Calculated properties

| formula | space group | method | enthalpy of formation [eV/atom] |
|---|---|---|---|
| Ba2Ca3Ge | R-3m | PBEsol | -0.1 |